Simulation summary

crystal  system  functional  remark  core-electron binding energy shift ΔCEBE of Zn 2p from the Zn mean in the defect-free film [eV]
amorphous InGaZnO4 of low density (4.75 g/cm³)  Zn atom (neighbours O at 1.89, 1.91 and 2.20 Å; H at 1.65 Å; nearest metal Ga at 2.96 Å; 1.65 Å from the defect) at an O vacancy holding one H (charge +1; as H on metal; the missing O was bonded to 1 In, 1 Ga and 2 Zn; nearest metals Zn at 1.7 Å, Zn at 1.9 Å, Ga at 2.2 Å, In at 2.5 Å and Zn at 3.1 Å)  r2SCAN ΔSCF  not checked against measurements; a learned potential made the glass; without the cell's charged background, about 0.2 eV higher per unit of positive charge  0.39